crystal  space group  system  theory  remark  result
Fe-Pt-Al compound Fe₂Pt₃Al  Cmmm, #65  (010)-oriented surface, 17.5 Å thick  vdW-DF-C09  doubtful: it includes the strain energy of another functional's geometry  specific surface energy 2.46 J m⁻²
calcium bismuth fluoride (CaBi₂F₈)  -  (100)-oriented slab, ~8 Å thick, indexed on the ordered crystal's axes, outermost F replaced by Cl  HISS  -  calculated energy gap 2.22 eV
zirconium chromium silicide (Zr₂Cr₃Si)  P6₃/mmc, #194  neutral Si vacancy, 36-atom supercell  N12  -  DOS within ~0.4 eV of E_F 1.051 states/eV per atom
La-Ag-Sn compound La₅AgSn₂  I4/mmm, #139  -  HSE06  -  DOS within ~0.4 eV of E_F 0.876 states/eV per atom
CN₆Nb₄Ta₃  P3m1, #156  -  r2SCAN  -  enthalpy of formation -1.19 eV per atom
Pt-Au-Cu compound Pt₃Au₂Cu₄  C2/m, #12  (001)-oriented surface, 15.6 Å thick  PBEsol  -  specific surface energy 2.27 J m⁻²
chromium molybdenum germanide (Cr₃Mo₃Ge₂)  R32, #155  -  PBEsol  -  DOS within ~0.4 eV of E_F 0.685 states/eV per atom; enthalpy of mixing ΔH_mix from the Pm3̄n end members Cr₃Ge and Mo₃Ge 37.96 meV per atom
tantalum niobium germanide (TaNb₄Ge₃)  I4/mcm, #140  (100)-oriented surface, 10.1 Å thick  r2SCAN  -  specific surface energy 2.50 J m⁻²
Fe-Pt-Ni compound Fe₂Pt₄Ni₃  C2/m, #12  (100)-oriented surface, 7.8 Å thick  HSE06  -  calculated energy gap 0.00 eV
ruthenium nickel boride (Ru₂NiB₂)  P4/mbm, #127  substitutional Pt on the Ni site, sublattice concentration 1/8  r²SCAN+rVV10  -  DOS within ~0.4 eV of E_F 0.613 states/eV per atom
titanium molybdenum tantalum carbide (TiMoTaC₃)  C2/m, #12  (010)-oriented surface, 4.6 Å thick  r2SCAN  -  specific surface energy 3.53 J m⁻²
lead cadmium tin selenide (PbCdSn₂Se₄)  Pmmm, #47  neutral Pb antisite on the Se site (next to 2 Cd and 4 Sn), 32-atom host supercell, chemical potentials taken from the elemental phases  HSE06  doubtful: it includes the strain energy of another functional's geometry  E_form 2.30 eV
AlAsInSb  P3m1, #156  substitutional Sn on the As site (next to 1 Al and 3 In), sublattice concentration 1/8  HSE06  -  calculated HOMO-LUMO gap 0.000 eV
Cd₅SeTe₅Zn  Cm, #8  substitutional Sb on the Te site (site 1 of 5), sublattice concentration 1/15  PET-OMAD-S+D3(BJ) (machine-learned potential)  -  substitution energy E_sub 1.25 eV
wurtzite AsGa  P6₃mc, #186  substitutional Bi on the Ga site, sublattice concentration 1/18  SevenNet-l3i5 (machine-learned potential)  -  substitution energy E_sub 1.43 eV
Ga2PAs  Cm  O substituting for P (site 1 of 2), under +2% of biaxial strain in the (010) plane ({110} on the underlying cubic axes), 25% O  PBEsol  -  a-axis lattice constant 13.26 angstrom; unit cell dimension b 3.801 angstrom; c-axis length 6.930 angstrom; avg. dopant–NN distance (4 neighbors) 2.183 angstrom; atomic volume change ΔΩ/Ω_0 -2.145 %
GeSi  Imm2, #44  substitutional Sn on the Ge site (next to 4 Si), sublattice concentration 1/16  LAK  -  substitution energy E_sub 0.56 eV
magnesium iron tantalum oxide (Mg₂FeTaO₆)  R3, #146  neutral Ta antisite on the Fe site, 40-atom host supercell, chemical potentials taken from the elemental phases  HSE06  not the ground state; doubtful: it includes the strain energy of another functional's geometry  E_form -2.46 eV
BaSr2CrF8  P-1  (110) surface, 10.6 Å film  HSE06  -  valence band maximum below the vacuum level 6.10 eV
CdNaS₃Sb (110)  C2/c, #15  8.5 Å thick  HISS  -  valence band maximum below the vacuum level 5.41 eV
cadmium zinc oxide (Cd₃Zn₅O₈)  Pm, #6  -  mBJ  -  m_e* 0.31 mₑ
aluminum silicide (Al₄Si)  I4/m, #87  (101)-oriented surface, 13.5 Å thick  HSE06  doubtful  DOS within ~0.2 eV of E_F 0.302 states/eV per atom
CaZn2Al2  I4/mmm  neutral Ca-on-Al antisite, 25-atom cell  r2SCAN  -  DOS within ~0.4 eV of E_F 0.346 states/eV per atom
Sn3SiO8  P2/m  -  vdW-DF3-opt1  -  cell volume per atom 11.2 Å³/atom